Simulation summary

crystal  space group  case  theory  remark  result
tetragonal AlInNi2Pt2Ti2  P-4m2, tetragonal  -  DFT (r2SCAN)  -  volume 14.7 Å³/atom
trigonal AlGa4N6Y  P3m1, trigonal  -  DFT (PBEsol)  -  formation energy -0.78 eV/atom
trigonal AgIrS2  P-3m1, trigonal  -  DFT (PBEsol)  -  mean electron effective mass 0.23 m_e
rhombohedral Al3Hf2W  R-3m, rhombohedral  -  rev-vdW-DF2  -  volume 17.5 Å³/atom
Ca2Rh6GaSnGe2  P-6m2  -  SevenNet-0 (machine-learned potential)  -  formation energy -0.68 eV/atom
ZrTiPt2Cu2In2  P-4m2  -  hybrid DFT (HSE06)  -  bulk modulus 156 GPa
cubic O12PbSr4Zr3  Im-3m, cubic  keeping the Ba4Zr3PbO12 lattice  GW (G0W0 from HSE06)  -  computed band gap 4.22 eV
rhombohedral CuNiSr2  R3m, rhombohedral  -  MACE-MPA-0 (machine-learned potential)  -  shear modulus (Hill average) 12.96 GPa; Young's modulus (Hill average) 33.35 GPa; elastic constant C11 58.51 GPa; elastic constant C12 21.23 GPa; elastic constant C13 11.50 GPa; elastic constant C33 37.51 GPa
monoclinic O2Sc3Se2  C2/m, monoclinic  -  DFT (r2SCAN)  -  lowest optical phonon at the zone centre (negative if imaginary) 95.55 cm⁻¹
orthorhombic As2BaCo2  Fmmm, orthorhombic  -  PET-OMat-S (machine-learned potential)  -  volume 20.0 Å³/atom
tetragonal NiPt5  P4/mmm, tetragonal  -  r2SCAN+SOC  doubtful  net magnetic moment 0.34 μB/atom
tetragonal MoNi  P4/nmm, tetragonal  -  DFT (r2SCAN)  -  density 9.781 g/cm³; mean distance to the nearest neighbour 2.529 Å; lattice constant a 3.121 Å; lattice constant c 5.390 Å; mean distance from the Mo site to its 14 nearest neighbours 2.779 Å